{"compound": "amorphous Al₂O₃ with 7.2 OH per 100 Å² of surface", "system": "reaction C8H17S* + H* → OctSH at a full inhibitor layer of 1-octanethiol (bound by OctSH + OH* → C8H17S* + H2O; 4.5 per nm²), 1.11 nm² surface unit cell", "method": "ωB97M-V//r2SCAN+rVV10", "remark": "r2SCAN+rVV10 missed its lab check on layers' densities and losses; one patch of a glass that a learned potential made; the slab has a lower form", "ΔEr (products adsorbed on the surface) [eV]": 0.68, "ΔEr (gaseous product desorbed) [eV]": 2.00, "desorption energy of the gaseous by-product [eV]": 1.31}
{"compound": "outward diffusive transport of S at the mixed Al–Sc termination of Al₃Sc(111)", "system": "1.1 S nm⁻², initial state: lowest-energy site 2.15–4.3 Å deep, final state: lowest-energy site ≤ 2.15 Å deep", "method": "BEEF-vdW + harmonic transition-state theory on rescaled rev-vdW-DF2 geometries and vibrations", "remark": "not checked against measurements; metastable, as a structure with a displaced host atom lies over 1 eV lower; the saddle leads to a state with a displaced host atom", "decadic logarithm of the 200 °C rate coefficient in s⁻¹": 10.1, "decadic logarithm of the 300 °C rate coefficient in s⁻¹": 10.6, "decadic logarithm of the 400 °C rate coefficient in s⁻¹": 10.9}
{"compound": "Ta_Al at the 180° (10-10) domain wall in wurtzite AlN", "system": "IDB* zigzag wall, q = +2, 185 Å² of wall per defect", "method": "HSE06 on r2SCAN+rVV10 geometries", "remark": "not checked against measurements; uncorrected for its images' field, which can attract the wall", "Eb to the domain wall (positive if attractive) [eV]": 0.114, "abs(ΔE) between the two domains [eV]": 0.000}
{"compound": "unsupported (011) nanosheet comprising 8 cationic layers of orthorhombic Pca21-HfO₂", "system": "P ∥ c, 1 HF(ads) per face, 37 Å² cell", "method": "r2SCAN+rVV10", "remark": "not checked against measurements; it may have no barrier to the lower form; only metastable", "mean metal–ligand bond distance ⟨d⟩ in metal layer 1 numbered from the positive polar face [Å]": 2.072, "mean metal–ligand bond distance ⟨d⟩ in metal layer 2 numbered from the positive polar face [Å]": 2.137, "mean metal–ligand bond distance ⟨d⟩ in metal layer 3 numbered from the positive polar face [Å]": 2.112, "mean metal–ligand bond distance ⟨d⟩ in metal layer 4 numbered from the positive polar face [Å]": 2.119, "mean metal–ligand bond distance ⟨d⟩ in metal layer 5 numbered from the positive polar face [Å]": 2.113, "mean metal–ligand bond distance ⟨d⟩ in metal layer 6 numbered from the positive polar face [Å]": 2.119}
{"compound": "gas-phase reaction Sb(iPr)Cl2 → SbCl2 + iPr", "method": "ωB97M(2)//PBE0-D3(BJ)", "BDE_298 [kJ mol⁻¹]": 234.9}
{"compound": "amorphous In-Zn oxide (In:Zn = 1:2)", "system": "In atom (bonded to 5 O at 2.06 to 2.19 Å), defect-free, quenched sample 2", "method": "LAK on r2SCAN geometries", "remark": "such values missed their lab check, which had only other elements; a learned potential made the glass", "C_Q(¹¹⁵In) [MHz]": 133}
{"compound": "wurtzite AlN with Zn on 4.17% of the cation sites and Sn on 4.17% of the cation sites", "system": "stress-free, one quasi-random Al44Zn2Sn2N48 cell", "method": "GGA-PBEsol", "piezoelectrically stiffened longitudinal sound velocity along the c axis [km/s]": 10.16}
{"compound": "hafnon (HfSiO₄)", "system": "ruthenium interstitial", "method": "DD-RSH-CAM", "remark": "a lower state may be missing; a charge may not be stable; the carriers may be the host's own; a further charge may be stable; this method missed its lab check", "q_max (stable charge states) [e]": 5}
{"compound": "one Na atom on free-standing pristine monolayer 1H-MoS₂, at 2% biaxial tension", "method": "rev-vdW-DF2 on r2SCAN+rVV10 geometries", "remark": "not checked against measurements", "out-of-plane migration barrier through the layer from the landing site [eV]": 6.77}
{"compound": "Cu", "space_group": "Fm-3m", "system": "migration of a substitutional Ge impurity atom into a neighboring V_Cu, d = 2.53 Å, Δ(x, y, z) = (0, 0.5, 0.5) in fractional coordinates", "method": "PBEsol + a wind-force scattering model", "remark": "the same calculation in r2SCAN missed its lab check", "electron-wind parameter K = ρZ_wind for I ∥ jump vector, counted negative when the wind drives the atom along the electron flow [uOhm cm]": -293}
{"compound": "gas-phase reaction TaF5 + H2O → TaF4(OH) + HF", "method": "CCSD(T)//PBE0-D3(BJ)", "remark": "not checked against measurements", "enthalpy of reaction at 298 K [kJ mol⁻¹]": 23.6}
{"compound": "Nb5Cu4Si4", "space_group": "I4/m", "system": "r2SCAN structure", "method": "r2SCAN meta-GGA", "G/A (ballistic) across (001) [×10¹⁵ S/m²]": 0.301, "G/A (ballistic) across (100) [×10¹⁵ S/m²]": 0.249, "G/A (ballistic) across (110) [×10¹⁵ S/m²]": 0.253, "G/A (ballistic) across (101) [×10¹⁵ S/m²]": 0.297, "G/A (ballistic) across (111) [×10¹⁵ S/m²]": 0.292}
{"compound": "Y substituting for Zr in a TiN(001)/monoclinic ZrO₂(010)/TiN(001) stack carrying 5.5 extra O atoms per nm²", "system": "interface 1, 2.9 Å from the electrode's outermost plane, site with 7 O neighbours, 9.2×10¹³ per cm²", "method": "r2SCAN meta-GGA", "remark": "one site in one model; not checked against measurements", "formation energy at the electrode's Fermi level (against hcp Y and hcp Zr) [eV]": -0.18}
{"compound": "Ru", "space_group": "P6₃/mmc", "system": "substrate-free layer, 0.64 nm thick, parallel to the (0001) plane, 3-atomic-layer slab, ordered F adsorption on the top side at a coverage of 7.9 × 10¹⁴ atoms/cm², conduction along [1-100] at 300 K", "method": "r2SCAN meta-GGA", "remark": "not checked against measurements", "ballistic conductance per unit width for a Fermi level shift of -0.2 eV [G₀/nm]": 12.3, "ballistic conductance per unit width for a Fermi level shift of -0.1 eV [G₀/nm]": 12.0, "ballistic conductance per unit width for a Fermi level shift of +0.1 eV [G₀/nm]": 11.9, "ballistic conductance per unit width for a Fermi level shift of +0.2 eV [G₀/nm]": 11.8}
{"compound": "WSe₂/Ga₂Se₃ heterobilayer with polar α-In₂Se₃-type Ga₂Se₃", "system": "2×2 WSe₂ on the octahedral side of a √3×√3 polar layer strained to match, 30° twist, P away from WSe₂", "method": "r2SCAN+rVV10", "remark": "not checked against measurements", "binding energy per area between adjacent layers [meV/Å²]": 15.74, "perpendicular distance between facing atomic planes of neighbouring layers [Å]": 3.510, "sheet density of electrons donated to WSe₂ by the polar layer [×10¹² cm⁻²]": -2.01}
{"compound": "In-Ga-Zn oxide (amorphous, 2:2:1 metal atomic ratio)", "system": "Ga atom (bonded to 5 O at 1.88 to 2.22 Å), sample 3, generated by quenching, no defect introduced", "method": "LAK on r2SCAN geometries", "remark": "such values missed their lab check; a learned potential made the glass", "⁷¹Ga quadrupole coupling constant (C_Q) [MHz]": -27.6}
{"compound": "InGaZnO₄ in a low-density amorphous state at 4.75 g/cm³", "system": "O atom (bonded to 1 In, 1 Ga and 1 Zn; 3.88 Å from the defect) at an O vacancy (charge +2; the missing O was bonded to 2 In and 1 Ga; nearest metals In at 2.2 Å, Ga at 2.3 Å, Zn at 2.8 Å and In at 3.3 Å)", "method": "LAK on r2SCAN geometries", "remark": "such values missed their lab check; a learned potential made the glass; includes a lasting rearrangement of the glass", "¹⁷O quadrupolar coupling constant C_Q [MHz]": 3.96}
{"compound": "gas-phase reaction InMe2Cl + H2O → InMeCl(OH) + CH4", "method": "PBE0-D3(BJ)", "magnitude of the imaginary vibrational frequency at the first-order saddle point [cm⁻¹]": 1402, "interatomic distance between oxygen and hydrogen in the transition state, for the bond that breaks [Å]": 1.254, "interatomic distance between indium and carbon in the transition state, for the bond that breaks [Å]": 2.396, "TS C-H bond distance (bond being made) [Å]": 1.408, "TS In-O bond distance (bond being made) [Å]": 2.157}
{"compound": "aqueous reaction H3PO4 + [BF(OH)2(OSiH3)]⁻ → [P(O)(OH)2(OBF(OH)2)]⁻ + SiH3(OH)", "system": "solutes in molecular (undissociated) form, 1 M in pure water, implicit solvation only", "method": "ωB97M-V/C-PCM//B3LYP-D4", "remark": "checked against only a few measurements", "reaction Gibbs energy ΔrG at 25 °C [kJ mol⁻¹]": -45.8}
{"compound": "amorphous indium zinc oxide with an atomic In:Zn ratio of 1:5", "system": "H atom (neighbours In at 1.82 Å (which has 4 O), In at 2.29 Å (4 O); nearest O at 2.79 and 2.90 Å) at an O vacancy holding one H (charge +1; as H on metal; the missing O was bonded to 3 In; nearest metals In at 2.1 Å, In at 2.2 Å, In at 2.9 Å, In at 3.5 Å and Zn at 3.6 Å)", "method": "HSE06 on r2SCAN geometries", "remark": "such values missed their lab check, which had only other elements; a learned potential made the glass", "²H quadrupole coupling constant C_Q [MHz]": 0.052, "quadrupole asymmetry parameter η": 0.18}
{"compound": "a-HfO₂ on a-Al₂O₃", "system": "O atom (bonded to 3 Al at 1.80 to 1.86 Å; 4.1 Å from the defect's centre; 2.8 Å into the amorphous Al2O3 from the interface) at interstitial H (charge -1; 0.1 Å into the amorphous HfO2 from the interface) in a stack", "method": "PBEsol ΔSCF on HSE06 geometries", "remark": "atoms' shifts narrowly missed their lab check; one small model of the interface; includes a wider rearrangement of the stack", "O 1s CLS vs. the same atom with the defect absent [eV]": -0.09, "O 1s chemical shift due to initial-state effects, relative to the same atom in the defect-free system [eV]": -0.15, "final-state contribution to the O 1s core-level shift relative to the same atom without the defect [eV]": 0.06}
{"compound": "ordered Hf₀.₅Zr₀.₅O₂", "space_group": "Pc", "system": "aluminum replacing hafnium paired with a vacant oxygen site, polar orthorhombic phase, alternating Hf/Zr (001) layers, charge state +2, S = 1/2, O site coordinated by 2 Hf and 2 Zr (average distance 2.19 Å), approximately C1 symmetry", "method": "PBEsol on HSE06 geometries", "total net spin on aluminum atoms [electrons]": -0.01, "total net spin on hafnium atoms [electrons]": 0.00, "total net spin on oxygen atoms [electrons]": 1.02, "total net spin on zirconium atoms [electrons]": -0.01}
{"compound": "zircon-type ZrSiO₄", "system": "vacant zirconium site paired with the hydrogen interstitial, ground-state configuration in each charge state", "method": "DD-r2SCAN", "remark": "not checked against measurements", "(-/3-) transition level above the valence band [eV]": 2.45, "linear pressure coefficient of ε(-1/-3) − E_VBM [meV/GPa]": 15, "pressure coefficient of EC − ε(-1/-3) [meV/GPa]": 12}
{"compound": "free pair of neutral beryllium and gallium atoms", "system": "state: lowest found, energy reference: free atoms", "method": "scalar-relativistic r2SCAN", "remark": "not checked against measurements", "interatomic potential at 0.8 Å [eV]": 58.99, "interatomic potential at 0.9 Å [eV]": 38.31, "interatomic potential at 1 Å [eV]": 25.73, "interatomic potential at 1.1 Å [eV]": 17.54, "interatomic potential at 1.2 Å [eV]": 11.91, "interatomic potential at 1.3 Å [eV]": 7.935}
{"compound": "β-Ga₂O₃ (C2/m) containing Mo_Ga defects at 6.3×10²⁰ cm⁻³ (1.67% of all Ga sites)", "system": "periodically repeated neutral dopants, site with 6 O neighbors, r2SCAN lattice constants of the pristine host, no SOC", "method": "LAK on r2SCAN geometries", "remark": "not checked against measurements", "CBM weight on Mo [%]": 0.5, "CBM exchange splitting ΔEex (minority − majority) [eV]": 0.008}
{"compound": "the gas-phase dissociative ionization e⁻ + Ru(EtCp)Et(CO)2 → Ru(EtCp)Et(CO) + CO⁺ + 2 e⁻", "method": "B2GP-PLYP-D3(BJ)//ωB97X-D3(BJ)", "remark": "not checked against measurements", "thermochemical threshold Eth(0 K) [eV]": 15.69}
{"compound": "In-Ga-Zn oxide (amorphous, 2:1:1 metal atomic ratio)", "system": "O atom (bonded to 3 In and 1 Zn at 2.03 to 2.38 Å), sample 2, generated by quenching, no defect introduced", "method": "r2SCAN with semicore states", "remark": "such values missed their lab check; a learned potential made the glass", "¹⁷O quadrupolar coupling constant C_Q [MHz]": 1.93}
{"compound": "the reaction C2H4* → 2 CH2* on Si-terminated NiSi2(111)", "method": "harmonic transition-state theory on rev-vdW-DF2", "remark": "this method missed its lab check on barriers; the barrier may be too low, as DFT didn't follow the whole path", "log10 kf(200 °C) in s⁻¹": -4.1, "log10 kf(300 °C) in s⁻¹": -1.1, "log10 kf(400 °C) in s⁻¹": 1.1, "log10 of the reverse rate constant in s⁻¹ at 300 °C, per site at unit coverages": 6.2, "log10 of the probability of reaction per surface impingement from the gas at 300 °C": -8.5}
{"compound": "methylated amorphous SiO₂ with 2.8 Si-CH₃/nm² and 1.4 OH/nm² (model of SiOCH)", "system": "MoO2Cl2 adsorbed on a full inhibitor layer of acetylacetone (enol) (bound by Hacac + OH* → C5H7O2* + H2O; 0.7 per nm²), 1.45 nm² surface unit cell", "method": "transition-state theory on optB88-vdW//r2SCAN+rVV10", "remark": "not checked against measurements; one patch of a glass that a learned potential made; the slab may have a lower form; with estimated vibrations", "log10 of the rate constant for non-dissociative desorption in s⁻¹ at 250 °C": 11.9, "log10 of the rate constant for non-dissociative desorption in s⁻¹ at 400 °C": 12.9}
{"compound": "cleavage of fluorine from surface-bound AlH(CH₃)F, with AlH(CH₃) and F both staying adsorbed, on RuAl(100) terminated by aluminum", "method": "optB88-vdW//rev-vdW-DF2", "remark": "this method puts whole depositions too far uphill", "energy of reaction with all species adsorbed separately [eV]": 0.77}
{"compound": "ZnTe", "system": "hydrogen diffusing interstitially, path: the lowest for long-range travel, charge -1", "method": "HSE06 hybrid DFT", "remark": "a rival form or path lies close; not checked against measurements", "migration volume ΔVm = ∂Em/∂P [Å³]": -2.7, "rate of change of the diffusion barrier with equibiaxial tensile strain in the (001) plane, lowest value over orientations [meV/%]": -92, "dE_m/dε for in-plane biaxial strain, (001) plane (ε > 0 in tension, max. over orientations) [meV/%]": 57, "minimum strain derivative of the migration barrier over orientations, uniaxial stress along [110] (tensile strain positive) [meV/%]": -118, "(∂Em/∂ε)_max over orientations, uniaxial stress along [110], tension positive [meV/%]": 28}
{"compound": "PdH", "space_group": "Fm-3m", "system": "r2SCAN structure", "method": "r2SCAN + Boltzmann transport with a constant mean free path", "remark": "this method missed its lab check; the lattice has imaginary phonons at 295 K in one or more functionals", "1/(e·abs(mean RH)) at 295 K [×10²² cm⁻³]": 24.7, "ratio of Hall mobility to mean free path (in nm) at 295 K [cm²/(V s)]": 0.282}